Calculated properties

r2SCAN-L run on Ru2GaV (space group P4/mmm) finished: DOS near EF (about ±0.2 eV) = 0.424 states/eV per atom, Fermi-surface average of vF = 3.396 10⁵ m/s
HSEsol run on AlV (space group P21/m) finished: DOS near EF (about ±0.2 eV) = 0.379 states/eV per atom, Fermi-surface average of vF = 4.205 10⁵ m/s
HSE06 run on GaPtNiCa2 (space group Imm2), at 3 GPa finished: DOS near EF (about ±0.2 eV) = 0.359 states/eV per atom
HSE06 run on PbAg2SrS4 (space group I-42m) finished: DOS near EF (about ±0.2 eV) = 0.465 states/eV per atom
HSE06 run on NbTi2B2 (space group P4/mbm) finished: DOS near EF (about ±0.2 eV) = 0.581 states/eV per atom
LDA run on MgLaAg2 (space group Fm-3m) finished: DOS near EF (about ±0.2 eV) = 0.910 states/eV per atom, Fermi-surface average of vF = 4.113 10⁵ m/s
r2SCAN run on Al3CoCr2 (space group P4/mmm) (remark: not the ground state) finished: DOS near EF (about ±0.2 eV) = 0.365 states/eV per atom, spin polarisation of the electronic states near the Fermi level = -40.61 %, largest single-site spin moment (m_max) = 2.687 Bohr magnetons
HSE03 run on VAu4 (space group I4/mmm) finished: DOS near EF (about ±0.2 eV) = 0.483 states/eV per atom